Calculated properties

Li3Y2Co9O18 (C2/m) (temperature: 300) was studied in Boltzmann equation in PET-MAD, on a structure that the potential relaxed and DFT didn't, where its mean lattice thermal conductivity at 300 K by the Boltzmann equation in a learned potential equals 17.01 W/(m K), its lattice thermal conductivity in its best direction at 300 K by the Boltzmann equation in a learned potential equals 25.68 W/(m K), its lattice thermal conductivity in its worst direction at 300 K by the Boltzmann equation in a learned potential equals 5.46 W/(m K), its ratio of the best direction's lattice thermal conductivity to the worst's at 300 K by the Boltzmann equation in a learned potential equals 4.70, its mean lattice thermal conductivity with one isotope of each element at 300 K by the Boltzmann equation in a learned potential equals 17.18 W/(m K) and its mean width of the phonons, as a share of their frequency, at 300 K by the Boltzmann equation in a learned potential equals 1.0 %. Within Boltzmann equation in PET-MAD (on a structure that the potential relaxed and DFT didn't), orthorhombic LaOSe (Cmce) (temperature: 300) is found to have a mean lattice thermal conductivity at 300 K by the Boltzmann equation in a learned potential of 3.60 W/(m K), a lattice thermal conductivity in its best direction at 300 K by the Boltzmann equation in a learned potential of 4.20 W/(m K), a lattice thermal conductivity in its worst direction at 300 K by the Boltzmann equation in a learned potential of 2.30 W/(m K), a ratio of the best direction's lattice thermal conductivity to the worst's at 300 K by the Boltzmann equation in a learned potential of 1.86, a mean lattice thermal conductivity with one isotope of each element at 300 K by the Boltzmann equation in a learned potential of 3.60 W/(m K) and a mean width of the phonons, as a share of their frequency, at 300 K by the Boltzmann equation in a learned potential of 2.6 %. trigonal CsCu3O2 (P-3m1) (temperature: 300) was studied in Boltzmann equation in PET-MAD, on a structure that the potential relaxed and DFT didn't, where its mean lattice thermal conductivity at 300 K by the Boltzmann equation in a learned potential equals 1.26 W/(m K), its lattice thermal conductivity in its best direction at 300 K by the Boltzmann equation in a learned potential equals 1.59 W/(m K), its lattice thermal conductivity in its worst direction at 300 K by the Boltzmann equation in a learned potential equals 0.60 W/(m K), its ratio of the best direction's lattice thermal conductivity to the worst's at 300 K by the Boltzmann equation in a learned potential equals 2.63, its mean lattice thermal conductivity with one isotope of each element at 300 K by the Boltzmann equation in a learned potential equals 1.27 W/(m K) and its mean width of the phonons, as a share of their frequency, at 300 K by the Boltzmann equation in a learned potential equals 3.7 %. SrAg2GeSe4 (I222) (temperature: 300) was studied in Boltzmann equation in PET-MAD, on a structure that the potential relaxed and DFT didn't, where its mean lattice thermal conductivity at 300 K by the Boltzmann equation in a learned potential equals 0.61 W/(m K), its lattice thermal conductivity in its best direction at 300 K by the Boltzmann equation in a learned potential equals 0.82 W/(m K), its lattice thermal conductivity in its worst direction at 300 K by the Boltzmann equation in a learned potential equals 0.47 W/(m K), its ratio of the best direction's lattice thermal conductivity to the worst's at 300 K by the Boltzmann equation in a learned potential equals 1.75, its mean lattice thermal conductivity with one isotope of each element at 300 K by the Boltzmann equation in a learned potential equals 0.62 W/(m K) and its mean width of the phonons, as a share of their frequency, at 300 K by the Boltzmann equation in a learned potential equals 6.0 %. hexagonal AgY3SiSe7 (P6_3) (temperature: 300) was studied in Boltzmann equation in PET-MAD, on a structure that the potential relaxed and DFT didn't, where its mean lattice thermal conductivity at 300 K by the Boltzmann equation in a learned potential equals 1.10 W/(m K), its lattice thermal conductivity in its best direction at 300 K by the Boltzmann equation in a learned potential equals 1.53 W/(m K), its lattice thermal conductivity in its worst direction at 300 K by the Boltzmann equation in a learned potential equals 0.89 W/(m K), its ratio of the best direction's lattice thermal conductivity to the worst's at 300 K by the Boltzmann equation in a learned potential equals 1.72, its mean lattice thermal conductivity with one isotope of each element at 300 K by the Boltzmann equation in a learned potential equals 1.12 W/(m K) and its mean width of the phonons, as a share of their frequency, at 300 K by the Boltzmann equation in a learned potential equals 2.5 %. monoclinic Na2SrHfO4 (P2/c) (temperature: 300) was studied in Boltzmann equation in PET-MAD, on a structure that the potential relaxed and DFT didn't, where its mean lattice thermal conductivity at 300 K by the Boltzmann equation in a learned potential equals 4.58 W/(m K), its lattice thermal conductivity in its best direction at 300 K by the Boltzmann equation in a learned potential equals 5.22 W/(m K), its lattice thermal conductivity in its worst direction at 300 K by the Boltzmann equation in a learned potential equals 4.08 W/(m K), its ratio of the best direction's lattice thermal conductivity to the worst's at 300 K by the Boltzmann equation in a learned potential equals 1.28, its mean lattice thermal conductivity with one isotope of each element at 300 K by the Boltzmann equation in a learned potential equals 4.59 W/(m K) and its mean width of the phonons, as a share of their frequency, at 300 K by the Boltzmann equation in a learned potential equals 2.2 %. Within Boltzmann equation in PET-MAD, on a structure that the potential relaxed and DFT didn't, monoclinic Hg2Pt3O8 (C2/m) (temperature: 300) is found to have a mean lattice thermal conductivity at 300 K by the Boltzmann equation in a learned potential of 5.86 W/(m K), a lattice thermal conductivity in its best direction at 300 K by the Boltzmann equation in a learned potential of 7.75 W/(m K), a lattice thermal conductivity in its worst direction at 300 K by the Boltzmann equation in a learned potential of 3.17 W/(m K), a ratio of the best direction's lattice thermal conductivity to the worst's at 300 K by the Boltzmann equation in a learned potential of 2.44, a mean lattice thermal conductivity with one isotope of each element at 300 K by the Boltzmann equation in a learned potential of 5.89 W/(m K) and a mean width of the phonons, as a share of their frequency, at 300 K by the Boltzmann equation in a learned potential of 1.1 %. Within Boltzmann equation in PET-MAD, on a structure that the potential relaxed and DFT didn't, orthorhombic LaInS3 (Pnma) (temperature: 300) is found to have a mean lattice thermal conductivity at 300 K by the Boltzmann equation in a learned potential of 1.66 W/(m K), a lattice thermal conductivity in its best direction at 300 K by the Boltzmann equation in a learned potential of 2.02 W/(m K), a lattice thermal conductivity in its worst direction at 300 K by the Boltzmann equation in a learned potential of 1.47 W/(m K), a ratio of the best direction's lattice thermal conductivity to the worst's at 300 K by the Boltzmann equation in a learned potential of 1.38, a mean lattice thermal conductivity with one isotope of each element at 300 K by the Boltzmann equation in a learned potential of 1.66 W/(m K) and a mean width of the phonons, as a share of their frequency, at 300 K by the Boltzmann equation in a learned potential of 3.7 %.